Ag6Au3In (P21/m) | DFT (r2SCAN) | signed spin polarisation of the current (majority +, minority −) 0.00 % | smallest principal plasma frequency 5.86 eV | maximum plasma frequency over all directions 6.71 eV | bulk resistivity times mean free path, ρ0λ 13.2 10⁻¹⁶ Ω m² | best-axis resistivity scaling figure of merit ρ0 × λ 12.0 10⁻¹⁶ Ω m² | highest ρλ among the transport axes 15.6 10⁻¹⁶ Ω m²
Sc2Pt (Pnma) | DFT (r2SCAN) | signed spin polarisation of the current (majority +, minority −) 0.00 % | smallest principal plasma frequency 1.62 eV | maximum plasma frequency over all directions 2.50 eV | bulk resistivity times mean free path, ρ0λ 21.7 10⁻¹⁶ Ω m² | best-axis resistivity scaling figure of merit ρ0 × λ 16.5 10⁻¹⁶ Ω m² | highest ρλ among the transport axes 36.0 10⁻¹⁶ Ω m²
Mo2IrB2 (Pnnm) | DFT (r2SCAN) | signed spin polarisation of the current (majority +, minority −) 0.00 % | smallest principal plasma frequency 2.80 eV | maximum plasma frequency over all directions 4.10 eV | bulk resistivity times mean free path, ρ0λ 15.1 10⁻¹⁶ Ω m² | best-axis resistivity scaling figure of merit ρ0 × λ 11.5 10⁻¹⁶ Ω m² | highest ρλ among the transport axes 18.9 10⁻¹⁶ Ω m²
Ag3Ti (P4/nmm) | DFT (r2SCAN) | signed spin polarisation of the current (majority +, minority −) 0.00 % | smallest principal plasma frequency 4.59 eV | maximum plasma frequency over all directions 5.55 eV | bulk resistivity times mean free path, ρ0λ 14.7 10⁻¹⁶ Ω m² | best-axis resistivity scaling figure of merit ρ0 × λ 13.8 10⁻¹⁶ Ω m² | highest ρλ among the transport axes 16.8 10⁻¹⁶ Ω m²
BaPdSn (Pnma) | DFT (r2SCAN) | signed spin polarisation of the current (majority +, minority −) 0.00 % | smallest principal plasma frequency 2.33 eV | maximum plasma frequency over all directions 2.65 eV | bulk resistivity times mean free path, ρ0λ 42.2 10⁻¹⁶ Ω m² | best-axis resistivity scaling figure of merit ρ0 × λ 38.2 10⁻¹⁶ Ω m² | highest ρλ among the transport axes 45.1 10⁻¹⁶ Ω m²
Al4Li8Sr (I4/mmm) | DFT (r2SCAN) | signed spin polarisation of the current (majority +, minority −) 0.00 % | smallest principal plasma frequency 3.88 eV | maximum plasma frequency over all directions 5.24 eV | bulk resistivity times mean free path, ρ0λ 17.9 10⁻¹⁶ Ω m² | best-axis resistivity scaling figure of merit ρ0 × λ 13.0 10⁻¹⁶ Ω m² | highest ρλ among the transport axes 22.2 10⁻¹⁶ Ω m²
BiSc2Te (P6_3/mmc) | DFT (r2SCAN) | signed spin polarisation of the current (majority +, minority −) 0.00 % | smallest principal plasma frequency 2.72 eV | maximum plasma frequency over all directions 3.23 eV | bulk resistivity times mean free path, ρ0λ 21.3 10⁻¹⁶ Ω m² | best-axis resistivity scaling figure of merit ρ0 × λ 19.8 10⁻¹⁶ Ω m² | highest ρλ among the transport axes 25.0 10⁻¹⁶ Ω m²
Au2Ga2Li (P-3m1) | r2SCAN+rVV10 | signed spin polarisation of the current (majority +, minority −) 0.00 % | √⟨v_F²⟩ 11.07 10⁵ m/s | smallest principal plasma frequency 5.83 eV | bulk resistivity times mean free path, ρ0λ 14.6 10⁻¹⁶ Ω m² | best-axis resistivity scaling figure of merit ρ0 × λ 12.2 10⁻¹⁶ Ω m² | highest ρλ among the transport axes 16.2 10⁻¹⁶ Ω m²
NbS4Se2Ta2 (Cm) | r2SCAN+rVV10 | signed spin polarisation of the current (majority +, minority −) 0.00 % | √⟨v_F²⟩ 0.90 10⁵ m/s | smallest principal plasma frequency 0.15 eV | bulk resistivity times mean free path, ρ0λ 277.8 10⁻¹⁶ Ω m² | best-axis resistivity scaling figure of merit ρ0 × λ 143.5 10⁻¹⁶ Ω m² | plasma frequency along the a axis 0.58 eV
MnP-type nickel monogermanide | DFT (r2SCAN) | signed spin polarisation of the current (majority +, minority −) 0.00 % | smallest principal plasma frequency 4.77 eV | maximum plasma frequency over all directions 5.48 eV | bulk resistivity times mean free path, ρ0λ 13.5 10⁻¹⁶ Ω m² | best-axis resistivity scaling figure of merit ρ0 × λ 11.9 10⁻¹⁶ Ω m² | highest ρλ among the transport axes 16.6 10⁻¹⁶ Ω m²
KBaZn4As4 (P4/mmm) | r2SCAN+rVV10 | signed spin polarisation of the current (majority +, minority −) 0.00 % | √⟨v_F²⟩ 4.24 10⁵ m/s | smallest principal plasma frequency 1.61 eV | bulk resistivity times mean free path, ρ0λ 31.3 10⁻¹⁶ Ω m² | best-axis resistivity scaling figure of merit ρ0 × λ 24.0 10⁻¹⁶ Ω m² | highest ρλ among the transport axes 79.8 10⁻¹⁶ Ω m²
β-molybdenum monoboride | DFT (r2SCAN) | signed spin polarisation of the current (majority +, minority −) 0.00 % | smallest principal plasma frequency 6.10 eV | maximum plasma frequency over all directions 7.65 eV | bulk resistivity times mean free path, ρ0λ 7.3 10⁻¹⁶ Ω m² | best-axis resistivity scaling figure of merit ρ0 × λ 5.7 10⁻¹⁶ Ω m² | highest ρλ among the transport axes 9.3 10⁻¹⁶ Ω m²
Nb5Se4 (I4/m) | DFT (r2SCAN) | signed spin polarisation of the current (majority +, minority −) 0.00 % | smallest principal plasma frequency 2.65 eV | maximum plasma frequency over all directions 3.62 eV | bulk resistivity times mean free path, ρ0λ 21.8 10⁻¹⁶ Ω m² | best-axis resistivity scaling figure of merit ρ0 × λ 15.1 10⁻¹⁶ Ω m² | highest ρλ among the transport axes 28.0 10⁻¹⁶ Ω m²
Ni3Te4 (C2/m) | DFT (r2SCAN) | signed spin polarisation of the current (majority +, minority −) 0.00 % | smallest principal plasma frequency 3.76 eV | maximum plasma frequency over all directions 4.54 eV | bulk resistivity times mean free path, ρ0λ 15.4 10⁻¹⁶ Ω m² | best-axis resistivity scaling figure of merit ρ0 × λ 13.1 10⁻¹⁶ Ω m² | highest ρλ among the transport axes 18.1 10⁻¹⁶ Ω m²
Ca3Cu4Sn4 (Immm) | DFT (r2SCAN) | signed spin polarisation of the current (majority +, minority −) 0.00 % | smallest principal plasma frequency 3.49 eV | maximum plasma frequency over all directions 4.17 eV | bulk resistivity times mean free path, ρ0λ 18.4 10⁻¹⁶ Ω m² | best-axis resistivity scaling figure of merit ρ0 × λ 15.4 10⁻¹⁶ Ω m² | highest ρλ among the transport axes 20.7 10⁻¹⁶ Ω m²
Hf3Te (Pm-3m) | DFT (r2SCAN) | signed spin polarisation of the current (majority +, minority −) 0.00 % | smallest principal plasma frequency 4.66 eV | maximum plasma frequency over all directions 4.66 eV | bulk resistivity times mean free path, ρ0λ 11.2 10⁻¹⁶ Ω m² | best-axis resistivity scaling figure of merit ρ0 × λ 11.2 10⁻¹⁶ Ω m² | highest ρλ among the transport axes 11.2 10⁻¹⁶ Ω m²